Calculations on Li2Ga (Cmcm) with DFT-PBEsol (remark: without LO-TO splitting) yield a highest zone-center phonon of 422 cm-1.
With PBEsol+D4, we obtain for RbIBr2 (rubidium dibromoiodate) (R-3m) (in the CsIBr2 lattice) (remark: without LO-TO splitting) a highest zone-center phonon of 169 cm-1.
Calculations on Hf3TiC4 (Pmmm) with PET-OMat-S (machine-learned potential) (remark: without LO-TO splitting) yield a highest zone-center phonon of 693 cm-1.
With rev-vdW-DF2, we obtain for Te2Se (Pnnm) a volume of 32.7 Å³/atom.
Calculations on PdNiGe (P4/nmm) with PET-OMat-S (machine-learned potential) yield a lowest optical phonon at the zone centre (negative if imaginary) of 93.14 cm⁻¹.
Calculations on SrLa2S2H4 (I4/mmm) with DFT-r2SCAN yield a lowest optical phonon at the zone centre (negative if imaginary) of 75.15 cm⁻¹.
With DFT-PBEsol, we obtain for AuAgBr6 (P312) (remark: without LO-TO splitting) a highest zone-center phonon of 195 cm-1.
Calculations on ordered MgSn0.5Si0.5N2 (I-42m) (pressure: 5 GPa) with DFT-r2SCAN (remark: without LO-TO splitting) yield a highest zone-center phonon of 814 cm-1.